First-principles data

At the G0W0@PBEsol level, tetragonal AgAu₆Cu₆ (space group I4/mmm, tetragonal) (start: PBEsol) shows an inelastic mean free path of electrons at 5 eV by G0W0 from PBEsol of 3.4 nm.